DFT results

## monoclinic hafnium oxide, Ba at the Hf position complexed with Ti at the Hf position, charge -1, spin 1/2, about C1 symmetry, nucleus: Hf with 7 O at 2.04 to 2.20 Å, 2.15 Å from the atom with the most spin
PBEsol on HSE06 geometries results
remark: this charge is never the stable one
∫(ρ↑ − ρ↓) dV over the atom's Voronoi cell: -0.005 electrons

## c-silicon, substitutional Au complexed with Cr in an interstitial position, charge +1, spin 1, about C3v symmetry, nucleus: Cr with 9 Si at 2.49 to 2.77 Å and 1 Au at 2.59 Å, part of the defect and with the most spin
DFT-HSE06 results
remark: may be spin-contaminated
∫(ρ↑ − ρ↓) dV over the atom's Voronoi cell: 3.714 electrons
s-orbital spin population in the atom's PAW sphere: 0.029 electrons
atomic p spin population ρp (PAW sphere): 0.030 electrons
atomic d spin population ρd (PAW sphere): 3.505 electrons

## zinc-blende Si0.5Ge0.5, Ag at the Si position, an ordered alloy, charge 0, spin 1/2, about Cs symmetry, nucleus: Si with 4 Ge at 2.36 to 2.40 Å, 4.78 Å from the atom with the most spin
PBEsol on HSE06 geometries results
remark: not the lowest state that a search found; not HSE06's ground state; may be spin-contaminated; sensitive to the k-mesh
∫(ρ↑ − ρ↓) dV over the atom's Voronoi cell: -0.004 electrons

## beta-silicon carbide, Rh at the Si position, 3C polytype, charge -1, spin 1, about Cs symmetry, nucleus: Rh with 4 C at 2.02 Å, part of the defect and with the most spin
DD-PBE0 on HSE06 geometries results
remark: the ground state is unsure
∫(ρ↑ − ρ↓) dV over the atom's Voronoi cell: 0.515 electrons

## rutile SnO2 in P42/mnm, Cr on Sn's site, charge +2, spin 1, about C2v symmetry, nucleus: Sn with 6 O at 2.05 to 2.13 Å, 3.16 Å from the atom with the most spin, mean of 2 alike
PBEsol on HSE06 geometries results
∫(ρ↑ − ρ↓) dV over the atom's Voronoi cell: 0.016 electrons

## Si2N2O in Cmc21, Cr on Si's site, charge -2, spin 2, about C1 symmetry, nucleus: Si with 1 O at 1.63 Å and 3 N at 1.64 to 1.74 Å, 3.04 Å from the atom with the most spin
PBEsol on HSE06 geometries results
∫(ρ↑ − ρ↓) dV over the atom's Voronoi cell: 0.017 electrons

## beta-gallium oxide, Hf at the Ga position complexed with a vacant Ga site, charge 0, spin 1, on the Ga site with 4 O at a mean 1.84 Å and the Ga site with 4 O at a mean 1.84 Å, about C2h symmetry, nucleus: Hf with 6 O at 2.06 Å, part of the defect, 3.68 Å from the atom with the most spin
PBEsol on HSE06 geometries results
∫(ρ↑ − ρ↓) dV over the atom's Voronoi cell: -0.001 electrons

## wurtzite GaN in P63mc, F on N's site next to P on N's site, charge +1, spin 1/2, about C1 symmetry, nucleus: P with 4 Ga at 2.22 to 2.25 Å, part of the defect, 2.23 Å from the atom with the most spin
r2SCAN on HSE06 geometries results
remark: this charge is never the stable one
∫(ρ↑ − ρ↓) dV over the atom's Voronoi cell: 0.026 electrons

## cubic diamond (carbon), substitutional Nb, charge 0, spin 1/2, about D2d symmetry, nucleus: Nb with 12 C at 1.89 to 2.59 Å, part of the defect and with the most spin
r2SCAN on HSE06 geometries results
∫(ρ↑ − ρ↓) dV over the atom's Voronoi cell: 0.652 electrons

## zirconium silicate (ZrSiO4) in I41/amd, La at the Zr position complexed with La at the Zr position, charge -1, spin 1/2, about Cs symmetry, nucleus: La with 8 O at 2.29 to 2.53 Å, part of the defect, 2.41 Å from the atom with the most spin
DD-PBE0 on HSE06 geometries results
∫(ρ↑ − ρ↓) dV over the atom's Voronoi cell: 0.012 electrons

## baddeleyite (zirconia), Y at the Zr position, charge 0, spin 1/2, about C1 symmetry, nucleus: Y with 7 O at 2.17 to 2.37 Å, part of the defect, 2.37 Å from the atom with the most spin
DFT-HSE06 results
remark: a lower, rearranged state exists
∫(ρ↑ − ρ↓) dV over the atom's Voronoi cell: -0.005 electrons
s-orbital spin population in the atom's PAW sphere: -0.001 electrons
atomic p spin population ρp (PAW sphere): -0.003 electrons
atomic d spin population ρd (PAW sphere): -0.007 electrons

## alpha-quartz silica, Ir at the Si position, charge -2, spin 1/2, about C1 symmetry, nucleus: O with 1 Si at 1.58 Å and 1 Ir at 2.05 Å, part of the defect, 2.05 Å from the atom with the most spin
r2SCAN on HSE06 geometries results
∫(ρ↑ − ρ↓) dV over the atom's Voronoi cell: -0.004 electrons

## zinc-blende gallium arsenide, S at the As position complexed with H in an interstitial position, charge +1, spin 1/2, about C3v symmetry, nucleus: Ga with 1 H at 1.76 Å and 3 As at 2.42 Å, 3.36 Å from the atom with the most spin
PBEsol on HSE06 geometries results
remark: this charge is never the stable one
∫(ρ↑ − ρ↓) dV over the atom's Voronoi cell: 0.145 electrons

## beta-silicon nitride, Se at the N position, charge +2, spin 1/2, on the N site with 3 Si at a mean 1.73 Å, about C3h symmetry, nucleus: Si with 3 N at 1.68 to 1.69 Å and 1 Se at 2.25 Å, 2.25 Å from the atom with the most spin, mean of 3 alike
r2SCAN on HSE06 geometries results
∫(ρ↑ − ρ↓) dV over the atom's Voronoi cell: 0.000 electrons

## hexagonal lanthanum oxide, Hf at the La position complexed with an O self-interstitial, charge 0, spin 1/2, about Cs symmetry, nucleus: La with 7 O at 2.33 to 2.92 Å, 5.27 Å from the atom with the most spin
r2SCAN on HSE06 geometries results
remark: this charge is never the stable one
∫(ρ↑ − ρ↓) dV over the atom's Voronoi cell: 0.000 electrons

## rutile titanium dioxide, Pt at the Ti position, charge +2, spin 1, about C1 symmetry, nucleus: Pt with 6 O at 1.91 to 1.97 Å, part of the defect, 1.91 Å from the atom with the most spin
DD-PBE0 on HSE06 geometries results
∫(ρ↑ − ρ↓) dV over the atom's Voronoi cell: 0.515 electrons

## zinc-blende gallium phosphide in F-43m, Pd at the Ga position, charge 0, spin 3/2, about Td symmetry, nucleus: P with 1 Pd at 2.36 Å and 3 Ga at 2.36 Å, 2.36 Å from the atom with the most spin, mean of 4 alike
PBEsol on HSE06 geometries results
remark: the ground state is unsure
∫(ρ↑ − ρ↓) dV over the atom's Voronoi cell: 0.280 electrons

## bixbyite In2O3 in Ia-3, Ir on In's site, charge +1, spin 1/2, on the In site with 6 O at a mean 2.18 Å, about Ci symmetry, nucleus: In with 6 O at 2.11 to 2.29 Å, 3.35 Å from the atom with the most spin, mean of 2 alike
DFT-HSE06 results
∫(ρ↑ − ρ↓) dV over the atom's Voronoi cell: 0.011 electrons
s-orbital spin population in the atom's PAW sphere: 0.006 electrons
atomic p spin population ρp (PAW sphere): 0.006 electrons
atomic d spin population ρd (PAW sphere): 0.002 electrons

## cubic yttrium oxide, Cl at the O position, charge -1, spin 1, about C1 symmetry, nucleus: Y with 6 O at 2.23 to 2.37 Å, 3.53 Å from the atom with the most spin, mean of 2 alike
r2SCAN on HSE06 geometries results
∫(ρ↑ − ρ↓) dV over the atom's Voronoi cell: 0.139 electrons

## α-alumina in R-3c, F at the O position complexed with Zn at the Al position, charge -1, spin 1/2, about C1 symmetry, nucleus: F with 2 Al at 1.75 to 2.10 Å and 1 Zn at 2.06 Å, part of the defect, 2.06 Å from the atom with the most spin
r2SCAN on HSE06 geometries results
remark: this charge is never the stable one
∫(ρ↑ − ρ↓) dV over the atom's Voronoi cell: 0.151 electrons

## wurtzite AlN in P63mc, Hf on Al's site next to Sc on Al's site, charge 0, spin 1/2, about C1 symmetry, nucleus: Sc with 4 N at 2.05 to 2.11 Å, part of the defect and with the most spin
DD-PBE0 on HSE06 geometries results
∫(ρ↑ − ρ↓) dV over the atom's Voronoi cell: 0.306 electrons

## ordered Hf0.5Zr0.5O2 in Pc, F at the O position complexed with Y at the Hf position, polar orthorhombic phase, Hf and Zr in alternate (001) planes, charge -1, spin 1/2, on the O site with 1 Hf and 2 Zr at a mean 2.11 Å, about C1 symmetry, nucleus: Y with 7 O at 2.15 to 3.00 Å and 1 F at 2.32 Å, part of the defect, 3.9 Å from the atom with the most spin
DD-PBE0 on HSE06 geometries results
remark: this charge is never the stable one
∫(ρ↑ − ρ↓) dV over the atom's Voronoi cell: 0.001 electrons

## HfSiO4 in I41/amd, P on Si's site next to Ti on Hf's site, charge -2, spin 1/2, about C1 symmetry, nucleus: Hf with 8 O at 2.10 to 2.30 Å, 3.65 Å from the atom with the most spin
DFT-HSE06 results
∫(ρ↑ − ρ↓) dV over the atom's Voronoi cell: 0.003 electrons
atomic d spin population ρd (PAW sphere): 0.003 electrons